## a-InGaO (In:Ga = 3:1), O atom (bonded to 3 In and 1 Ga; 3.10 Å from the defect) at interstitial H (charge +1; as a hydroxyl; nearest metals In at 2.4 Å, In at 2.6 Å, In at 2.6 Å, In at 2.8 Å and In at 2.9 Å)
r²SCAN results
remark: such values missed their lab check; a learned potential made the glass
electric quadrupole coupling constant C_Q of the O-17 nucleus: 1.64 MHz
EFG asymmetry parameter η: 0.23

## m-HfO2, niobium–scandium defect pair (Nb_Hf–Sc_Hf), charge 0, atom: Nb with 7 O at 1.88 to 2.28 Å, part of the defect
r²SCAN ΔSCF results
remark: such values missed their lab check, which had only other elements
Nb 3d BE shift referenced to the niobium-on-hafnium defect with charge +1: -0.27 eV
Nb 3d initial-state CLS vs. Nb_Hf (q = +1): -0.30 eV
core-hole screening contribution to the Nb 3d binding-energy shift with respect to substitutional Nb_Hf with charge +1: 0.03 eV

## product complex of the gas-phase ligand exchange Ir(Me-amd)(CO)2 + Al(CH3)3 → Ir(CH3)(CO)2 + Al(Me-amd)(CH3)2, singlet; Me-amd: N,N'-dimethylacetamidinate
ωB97M-V//ωB97X-D3(BJ) results
remark: not checked against measurements
enthalpy change from the free reactants at 298 K: -173.9 kJ mol⁻¹

## β-Si3N4(0001) with 6.0 NH2/nm² and 6.0 NH/nm², band of the Si-N stretch of NH2 bonded to Ru and Si (one mode per cell) at the reacting site after the step Ru(chd)(CO)3 → Ru(chd)(CO)2* + CO (chd = 1,3-cyclohexadiene), in-plane cell area of 1.5 nm²
rev-vdW-DF2 results
remark: such values missed their lab check in r2SCAN+rVV10; the product may have lower forms
harm. freq.: 745 1/cm

## α-Al2O3 (space group R-3c), C on O's site next to Y on Al's site, charge +1, spin 1/2, about C1 symmetry, nucleus: Al with 6 O at 1.84 to 1.97 Å, 2.88 Å from the atom with the most spin
r²SCAN on HSE06 geometries results
remark: a lower, rearranged state exists; the isotropic part lacks core polarization
isotropic component of the aluminum-27 hyperfine interaction: 19.9 MHz
²⁷Al anisotropic hyperfine constant b (A∥ = a + 2b): 1.78 MHz

## H interstitial near the amorphous Al2O3/monolayer MoS2 interface, 5.7 Å into the amorphous Al2O3 from interface 2, bonded to 1 O at charge +1, bonded to 2 Al at charge -1, Fermi level at the VBM of monolayer MoS2, against H2 molecules
r²SCAN+rVV10 results
remark: one site in one model; its depth differs with its charge; not checked against measurements
defect formation energy in charge state +1: -1.84 eV

## MgO, titanium–hydrogen defect pair (Ti_Mg–H_i), charge 0, C3v symmetry, local vibrational mode: the 2nd highest of 2, 2-fold degenerate
RPBE at r²SCAN's lattice results
harm. freq.: 1555 1/cm

## Fe_Ga near the SiO2/GaN polar-face interfaces, 3.2 Å into the GaN from its (0001) gallium-face interface with SiO2 (interface 1)
HISS results
remark: one site in one model; shallow levels aren't counted
stable charge state q at E_F = E_V (GaN): 0.00 e
thermodynamically stable charge state at E_F = E_CBM in GaN: -1 e

## (0001)-oriented wurtzite-phase ZnO, surface-hydroxylated to 5.6 bridging OH groups/nm², surface Zn atom (bonded to 3 O, and to O of the adsorbate; 1.4 Å below the adsorbate-free surface's top heavy atom) beside the adsorbed product of the step OH* + EtOH → OEt* + H2O, surface concentration Γ = 0.92 nm⁻²
r²SCAN on r²SCAN+rVV10 geometries results
remark: the slab has an unscreened polarization field; the product may have lower forms
ground-state Bader charge of Zn: 1.27 e
Bader charge of Zn with the core hole (hole charge included): 1.84 e

## ordered Ga0.75Al0.25P (space group P-43m, cubic), iridium dopant on an aluminum site, atomically ordered alloy
HSE results
nearest-neighbor Ir-P distance (charge state +2): 2.26 Å
distance of the Ir atom from the lattice site, charge +2: 0.01 Å
nearest-neighbor Ir-P distance (charge state +1): 2.27 Å
distance of the Ir atom from the lattice site, charge +1: 0.10 Å
nearest-neighbor Ir-P distance (charge state 0): 2.28 Å
distance of the Ir atom from the lattice site, charge 0: 0.26 Å

## gaseous VCl3(OtBu), name: (tert-butoxo)trichlorovanadium
G0W0@ωB97X-D3(BJ)//ωB97X-D3(BJ) results
remark: not checked against measurements
binding energy of occupied level 1, counted from the highest, with levels of like energy grouped: 9.2 eV
binding energy of occupied level 2, counted from the highest, with levels of like energy grouped: 11.1 eV
binding energy of occupied level 3, counted from the highest, with levels of like energy grouped: 11.2 eV
binding energy of occupied level 4, counted from the highest, with levels of like energy grouped: 11.4 eV
binding energy of occupied level 5, counted from the highest, with levels of like energy grouped: 12.1 eV
binding energy of occupied level 6, counted from the highest, with levels of like energy grouped: 12.2 eV

## the aqueous conversion of [Ce(C2O4)(OH)(H2O)5]⁺ (square antiprismatic, singlet, ligand bound by 2 carboxyl O) to [Ce(C2O4)(OH)(H2O)4]⁺ (pentagonal bipyramidal, singlet, ligand bound by 2 carboxyl O), balanced by liquid water; ligand, in any protonation state: oxalate
ωB97M-V/SMD//B3LYP-D4 with 12 explicit outer waters and a learned potential's vibrations results
remark: not checked against measurements; unsure by about 10 kJ/mol
standard-state Gibbs free energy change (25 °C): 23.0 kJ mol⁻¹

## BH2 adsorbed on Ir(211) precovered with 3.7 B per nm², 1.09 nm² cell
r²SCAN+rVV10//rev-vdW-DF2 results
remark: the same calculation in rev-vdW-DF2 missed its lab check on clean surfaces; an adsorbed state may be short-lived
ΔE_form (ref. BH3(g) and H2(g)): -2.23 eV
adsorption energy difference from the bare surface (positive if weaker): 0.56 eV

## gas-phase dissociative electron attachment e⁻ + SnMe3(NiPr2) → SnMe2(NiPr2) + CH3⁻
r²SCAN-D4//ωB97X-D3(BJ) results
remark: not checked against measurements
minimum energy thermochemically required for the reaction at 0 K: 2.59 eV

## α-cristobalite SiO2(101) with 4.9 single silanols per nm², band of the O-H stretch of hydrogen-bonded OH bonded to Si (one mode per cell) at the reacting site before the step O-HfCl3* + N2H4 → O-HfCl2(NHNH2)* + HCl (earlier: HfCl4 binds at O-H and loses Cl as HCl), 1.6 nm² cell
rev-vdW-DF2 results
remark: such values missed their lab check in r2SCAN+rVV10
harm. freq.: 3487 1/cm

## the reaction CH3NH* → CH2NH* + H* on Si-terminated HfSi(210) (axes b < c < a)
harmonic transition-state theory on rev-vdW-DF2 results
remark: this method missed its lab check on barriers
200 °C forward rate constant, log10(k/s⁻¹): 5.2
300 °C forward rate constant, log10(k/s⁻¹): 6.6
400 °C forward rate constant, log10(k/s⁻¹): 7.5
log10 of the reverse reaction rate per site in s⁻¹ at unit coverages and 300 °C: 7.3